Computed values

With r2SCAN+rVV10//rev-vdW-DF2, we obtain for the reaction of surface-bound NH3 with one bromine adatom to yield NH2 and HBr, both adsorbed, on the Si-terminated (210) face of TiSi (b axis shortest, a axis longest) (remark: not checked against measurements) a reaction energy relative to isolated adsorbed species, without coadsorbate interactions of 1.58 eV.
With HSE06-D3(BJ)//r2SCAN+rVV10, we obtain for the reaction N-H* + Si2H6 → N-SiH3* + SiH4 on amorphous Si2N2O with 1.7 NH2, 3.4 OH and 3.4 NH per nm² (1.18 nm² cell) (remark: not checked against measurements; its edge-sharing tetrahedra may be unusually reactive; one patch of a glass that a learned potential made; the slab has a lower form) a ΔEr for forming the adsorbed products from the non-interacting reactants of -0.76 eV, a reaction energy from the separated reactants to the separated products of -0.45 eV and an E_des of the gaseous product of 0.31 eV.
Calculations on the reaction SiHN(C(CH3)(NCH3))(CH3)* → Me-amd* + SiH* on Co/Si-terminated CoSi(100) (Me-amd: N,N'-dimethylacetamidinate) with optB88-vdW//rev-vdW-DF2 (remark: not checked against measurements) yield a reaction energy relative to isolated adsorbed species, without coadsorbate interactions of -0.23 eV.
With RPBE//rev-vdW-DF2, we obtain for the reaction Al(C2H5)2(EtCp)* → Al(C2H5)2* + (EtCp)* on Al/Ni-terminated NiAl(110) (remark: this method puts whole depositions too far uphill; a bond is so stretched that an adsorbate may be little more than its pieces) a reaction energy relative to isolated adsorbed species, without coadsorbate interactions of -0.42 eV.